HSE predicts that Ru6NiAl7 (R-3, no. 148) has a density of states within about 0.4 eV of the Fermi energy of 0.391 states/eV per atom.